DFT results

We ran r2SCAN+rVV10 on amorphous Hf54Y38Al8 oxynitride with 19% N (remark: a learned potential made the glass; this method failed its lab check; its conductivities tend to be low) and found that its harmonic (Allen-Feldman) thermal conductivity at 600 K is 0.923 W/mK.
We ran r2SCAN+rVV10 on amorphous Zn35.1Mg7.1Ge5.2O52.6 (remark: a learned potential made the glass; this method failed its lab check; its conductivities tend to be low) and found that its harmonic (Allen-Feldman) thermal conductivity at 100 K is 0.447 W/mK, its harmonic (Allen-Feldman) thermal conductivity at 150 K is 0.574 W/mK, its harmonic (Allen-Feldman) thermal conductivity at 200 K is 0.657 W/mK, its harmonic (Allen-Feldman) thermal conductivity at 250 K is 0.713 W/mK, its harmonic (Allen-Feldman) thermal conductivity at 400 K is 0.796 W/mK and its harmonic (Allen-Feldman) thermal conductivity at 500 K is 0.821 W/mK.
We ran r2SCAN+rVV10 on amorphous Ti27.6Bi6.9O65.5 (remark: a learned potential made the glass; this method failed its lab check; its conductivities tend to be low) and found that its harmonic (Allen-Feldman) thermal conductivity at 100 K is 0.414 W/mK, its harmonic (Allen-Feldman) thermal conductivity at 150 K is 0.620 W/mK, its harmonic (Allen-Feldman) thermal conductivity at 200 K is 0.772 W/mK, its harmonic (Allen-Feldman) thermal conductivity at 250 K is 0.881 W/mK, its harmonic (Allen-Feldman) thermal conductivity at 400 K is 1.06 W/mK and its harmonic (Allen-Feldman) thermal conductivity at 500 K is 1.11 W/mK.
When amorphous Si25.7Zr7.7O66.7 is calculated with r2SCAN+rVV10 (remark: a learned potential made the glass; this method failed its lab check; its conductivities tend to be low), the harmonic (Allen-Feldman) thermal conductivity at 600 K is 0.923 W/mK.
We ran r2SCAN+rVV10 on amorphous Hf74Al18La8 oxide (remark: a learned potential made the glass; this method failed its lab check; its conductivities tend to be low) and found that its harmonic (Allen-Feldman) thermal conductivity at 600 K is 0.976 W/mK.
When amorphous Al18.2Si18.2O63.6 is calculated with r2SCAN+rVV10 (remark: a learned potential made the glass; this method failed its lab check; its conductivities tend to be low), the harmonic (Allen-Feldman) thermal conductivity at 600 K is 1.23 W/mK.
When amorphous SiOH (atomic ratio Si:O:H = 71:10:19, ρ = 2.207 g/cm³) is calculated with r2SCAN+rVV10 (remark: a learned potential made the glass; this method failed its lab check; its conductivities tend to be low), the harmonic (Allen-Feldman) thermal conductivity at 600 K is 0.651 W/mK.
We ran r2SCAN+rVV10 on amorphous Si–Sr–O–N (32.1 at.% Si, 7.5 at.% Sr, 37.4 at.% O and 22.9 at.% N) (remark: a learned potential made the glass; this method failed its lab check; its conductivities tend to be low) and found that its harmonic (Allen-Feldman) thermal conductivity at 600 K is 1.05 W/mK.
We ran r2SCAN+rVV10 on amorphous Sn20.3Zn11.7Zr3In2.6O62.3 (remark: a learned potential made the glass; this method failed its lab check; its conductivities tend to be low) and found that its harmonic (Allen-Feldman) thermal conductivity at 600 K is 0.940 W/mK.
When amorphous Ta18.7Al5.8Nb3.7Si2.4O69.4 is calculated with r2SCAN+rVV10 (remark: a learned potential made the glass; this method failed its lab check; its conductivities tend to be low), the harmonic (Allen-Feldman) thermal conductivity at 100 K is 0.338 W/mK, the harmonic (Allen-Feldman) thermal conductivity at 150 K is 0.460 W/mK, the harmonic (Allen-Feldman) thermal conductivity at 200 K is 0.548 W/mK, the harmonic (Allen-Feldman) thermal conductivity at 250 K is 0.613 W/mK, the harmonic (Allen-Feldman) thermal conductivity at 400 K is 0.730 W/mK and the harmonic (Allen-Feldman) thermal conductivity at 500 K is 0.771 W/mK.
When amorphous Si65Na35 oxide is calculated with r2SCAN+rVV10 (remark: a learned potential made the glass; this method failed its lab check; its conductivities tend to be low), the harmonic (Allen-Feldman) thermal conductivity at 100 K is 0.435 W/mK, the harmonic (Allen-Feldman) thermal conductivity at 150 K is 0.581 W/mK, the harmonic (Allen-Feldman) thermal conductivity at 200 K is 0.679 W/mK, the harmonic (Allen-Feldman) thermal conductivity at 250 K is 0.748 W/mK, the harmonic (Allen-Feldman) thermal conductivity at 400 K is 0.872 W/mK and the harmonic (Allen-Feldman) thermal conductivity at 500 K is 0.918 W/mK.
When amorphous Si95H5 at 2.243 g/cm³ is calculated with r2SCAN+rVV10 (remark: a learned potential made the glass; this method failed its lab check; its conductivities tend to be low), the harmonic (Allen-Feldman) thermal conductivity at 100 K is 0.456 W/mK, the harmonic (Allen-Feldman) thermal conductivity at 150 K is 0.595 W/mK, the harmonic (Allen-Feldman) thermal conductivity at 200 K is 0.673 W/mK, the harmonic (Allen-Feldman) thermal conductivity at 250 K is 0.719 W/mK, the harmonic (Allen-Feldman) thermal conductivity at 400 K is 0.778 W/mK and the harmonic (Allen-Feldman) thermal conductivity at 500 K is 0.794 W/mK.
When amorphous Si61B39 at 2.450 g/cm³ is calculated with r2SCAN+rVV10 (remark: a learned potential made the glass; this method failed its lab check; its conductivities tend to be low), the harmonic (Allen-Feldman) thermal conductivity at 600 K is 0.827 W/mK.
When amorphous Hf95La5 oxide is calculated with r2SCAN+rVV10 (remark: a learned potential made the glass; this method failed its lab check; its conductivities tend to be low), the harmonic (Allen-Feldman) thermal conductivity at 600 K is 0.979 W/mK.
We ran r2SCAN+rVV10 on amorphous GeSbSe (atomic ratio Ge:Sb:Se = 18:6:76) (remark: a learned potential made the glass; this method failed its lab check; its conductivities tend to be low) and found that its harmonic (Allen-Feldman) thermal conductivity at 100 K is 0.126 W/mK, its harmonic (Allen-Feldman) thermal conductivity at 150 K is 0.133 W/mK, its harmonic (Allen-Feldman) thermal conductivity at 200 K is 0.136 W/mK, its harmonic (Allen-Feldman) thermal conductivity at 250 K is 0.138 W/mK, its harmonic (Allen-Feldman) thermal conductivity at 400 K is 0.139 W/mK and its harmonic (Allen-Feldman) thermal conductivity at 500 K is 0.140 W/mK.
When amorphous Ge41S59 is calculated with r2SCAN+rVV10 (remark: a learned potential made the glass; this method failed its lab check; its conductivities tend to be low), the harmonic (Allen-Feldman) thermal conductivity at 100 K is 0.180 W/mK, the harmonic (Allen-Feldman) thermal conductivity at 150 K is 0.203 W/mK, the harmonic (Allen-Feldman) thermal conductivity at 200 K is 0.215 W/mK, the harmonic (Allen-Feldman) thermal conductivity at 250 K is 0.222 W/mK, the harmonic (Allen-Feldman) thermal conductivity at 400 K is 0.230 W/mK and the harmonic (Allen-Feldman) thermal conductivity at 500 K is 0.233 W/mK.
When amorphous Sb20Ge16Se64 is calculated with r2SCAN+rVV10 (remark: a learned potential made the glass; this method failed its lab check; its conductivities tend to be low), the harmonic (Allen-Feldman) thermal conductivity at 600 K is 0.150 W/mK.
We ran r2SCAN+rVV10 on a-(SiO2)0.907(Li2O)0.093 (remark: a learned potential made the glass; this method failed its lab check; its conductivities tend to be low) and found that its harmonic (Allen-Feldman) thermal conductivity at 100 K is 0.449 W/mK, its harmonic (Allen-Feldman) thermal conductivity at 150 K is 0.637 W/mK, its harmonic (Allen-Feldman) thermal conductivity at 200 K is 0.769 W/mK, its harmonic (Allen-Feldman) thermal conductivity at 250 K is 0.865 W/mK, its harmonic (Allen-Feldman) thermal conductivity at 400 K is 1.03 W/mK and its harmonic (Allen-Feldman) thermal conductivity at 500 K is 1.10 W/mK.
When amorphous Si23P7Sr3.3O66.7 is calculated with r2SCAN+rVV10 (remark: a learned potential made the glass; the cells have voids; this method failed its lab check; its conductivities tend to be low), the harmonic (Allen-Feldman) thermal conductivity at 600 K is 0.910 W/mK.
When amorphous Hf11.8Al10.7Y8.6Ta4.7O64.2 is calculated with r2SCAN+rVV10 (remark: a learned potential made the glass; this method failed its lab check; its conductivities tend to be low), the harmonic (Allen-Feldman) thermal conductivity at 100 K is 0.390 W/mK, the harmonic (Allen-Feldman) thermal conductivity at 150 K is 0.555 W/mK, the harmonic (Allen-Feldman) thermal conductivity at 200 K is 0.682 W/mK, the harmonic (Allen-Feldman) thermal conductivity at 250 K is 0.775 W/mK, the harmonic (Allen-Feldman) thermal conductivity at 400 K is 0.929 W/mK and the harmonic (Allen-Feldman) thermal conductivity at 500 K is 0.978 W/mK.
When amorphous GeAs2Se2 is calculated with r2SCAN+rVV10 (remark: a learned potential made the glass; this method failed its lab check; its conductivities tend to be low), the harmonic (Allen-Feldman) thermal conductivity at 600 K is 0.167 W/mK.
We ran r2SCAN+rVV10 on amorphous Zn23.7Al10.7In10.3O55.3 (remark: a learned potential made the glass; this method failed its lab check; its conductivities tend to be low) and found that its harmonic (Allen-Feldman) thermal conductivity at 100 K is 0.426 W/mK, its harmonic (Allen-Feldman) thermal conductivity at 150 K is 0.558 W/mK, its harmonic (Allen-Feldman) thermal conductivity at 200 K is 0.648 W/mK, its harmonic (Allen-Feldman) thermal conductivity at 250 K is 0.710 W/mK, its harmonic (Allen-Feldman) thermal conductivity at 400 K is 0.806 W/mK and its harmonic (Allen-Feldman) thermal conductivity at 500 K is 0.835 W/mK.
We ran r2SCAN+rVV10 on amorphous Si25.7Ca11.5O62.8 (remark: a learned potential made the glass; this method failed its lab check; its conductivities tend to be low) and found that its harmonic (Allen-Feldman) thermal conductivity at 100 K is 0.432 W/mK, its harmonic (Allen-Feldman) thermal conductivity at 150 K is 0.585 W/mK, its harmonic (Allen-Feldman) thermal conductivity at 200 K is 0.688 W/mK, its harmonic (Allen-Feldman) thermal conductivity at 250 K is 0.761 W/mK, its harmonic (Allen-Feldman) thermal conductivity at 400 K is 0.887 W/mK and its harmonic (Allen-Feldman) thermal conductivity at 500 K is 0.932 W/mK.
When amorphous Ta39Zr38Hf23 oxide is calculated with r2SCAN+rVV10 (remark: a learned potential made the glass; this method failed its lab check; its conductivities tend to be low), the harmonic (Allen-Feldman) thermal conductivity at 600 K is 0.992 W/mK.
We ran r2SCAN+rVV10 on amorphous Al67Si16Ba12Sr5 oxide (remark: a learned potential made the glass; this method failed its lab check; its conductivities tend to be low) and found that its harmonic (Allen-Feldman) thermal conductivity at 100 K is 0.423 W/mK, its harmonic (Allen-Feldman) thermal conductivity at 150 K is 0.623 W/mK, its harmonic (Allen-Feldman) thermal conductivity at 200 K is 0.768 W/mK, its harmonic (Allen-Feldman) thermal conductivity at 250 K is 0.872 W/mK, its harmonic (Allen-Feldman) thermal conductivity at 400 K is 1.05 W/mK and its harmonic (Allen-Feldman) thermal conductivity at 500 K is 1.10 W/mK.
When amorphous GeTeSe (atomic ratio Ge:Te:Se = 22:55:23) is calculated with r2SCAN+rVV10 (remark: a learned potential made the glass; this method failed its lab check; its conductivities tend to be low), the harmonic (Allen-Feldman) thermal conductivity at 100 K is 0.117 W/mK, the harmonic (Allen-Feldman) thermal conductivity at 150 K is 0.122 W/mK, the harmonic (Allen-Feldman) thermal conductivity at 200 K is 0.123 W/mK, the harmonic (Allen-Feldman) thermal conductivity at 250 K is 0.124 W/mK, the harmonic (Allen-Feldman) thermal conductivity at 400 K is 0.125 W/mK and the harmonic (Allen-Feldman) thermal conductivity at 500 K is 0.125 W/mK.
We ran r2SCAN+rVV10 on amorphous Zn13.9In10.3Si10.3Hf5.2O60.3 (remark: a learned potential made the glass; this method failed its lab check; its conductivities tend to be low) and found that its harmonic (Allen-Feldman) thermal conductivity at 100 K is 0.383 W/mK, its harmonic (Allen-Feldman) thermal conductivity at 150 K is 0.498 W/mK, its harmonic (Allen-Feldman) thermal conductivity at 200 K is 0.576 W/mK, its harmonic (Allen-Feldman) thermal conductivity at 250 K is 0.631 W/mK, its harmonic (Allen-Feldman) thermal conductivity at 400 K is 0.721 W/mK and its harmonic (Allen-Feldman) thermal conductivity at 500 K is 0.750 W/mK.
We ran r2SCAN+rVV10 on amorphous As39Ge30Te31 (remark: a learned potential made the glass; this method failed its lab check; its conductivities tend to be low) and found that its harmonic (Allen-Feldman) thermal conductivity at 600 K is 0.157 W/mK.
We ran r2SCAN+rVV10 on amorphous Si–Y–O–N (26 at.% Si, 10.1 at.% Y, 57.5 at.% O and 6.4 at.% N) (remark: a learned potential made the glass; this method failed its lab check; its conductivities tend to be low) and found that its harmonic (Allen-Feldman) thermal conductivity at 600 K is 0.964 W/mK.
We ran r2SCAN+rVV10 on amorphous Hf35Ti35Zr30 oxide (remark: a learned potential made the glass; this method failed its lab check; its conductivities tend to be low) and found that its harmonic (Allen-Feldman) thermal conductivity at 100 K is 0.421 W/mK, its harmonic (Allen-Feldman) thermal conductivity at 150 K is 0.607 W/mK, its harmonic (Allen-Feldman) thermal conductivity at 200 K is 0.747 W/mK, its harmonic (Allen-Feldman) thermal conductivity at 250 K is 0.849 W/mK, its harmonic (Allen-Feldman) thermal conductivity at 400 K is 1.02 W/mK and its harmonic (Allen-Feldman) thermal conductivity at 500 K is 1.07 W/mK.
When amorphous AsSeS (atomic ratio As:Se:S = 39:55:6) is calculated with r2SCAN+rVV10 (remark: a learned potential made the glass; this method failed its lab check; its conductivities tend to be low), the harmonic (Allen-Feldman) thermal conductivity at 600 K is 0.157 W/mK.
When amorphous La17.9Al10.7Hf9.5O61.9 is calculated with r2SCAN+rVV10 (remark: a learned potential made the glass; this method failed its lab check; its conductivities tend to be low), the harmonic (Allen-Feldman) thermal conductivity at 100 K is 0.380 W/mK, the harmonic (Allen-Feldman) thermal conductivity at 150 K is 0.516 W/mK, the harmonic (Allen-Feldman) thermal conductivity at 200 K is 0.614 W/mK, the harmonic (Allen-Feldman) thermal conductivity at 250 K is 0.682 W/mK, the harmonic (Allen-Feldman) thermal conductivity at 400 K is 0.788 W/mK and the harmonic (Allen-Feldman) thermal conductivity at 500 K is 0.820 W/mK.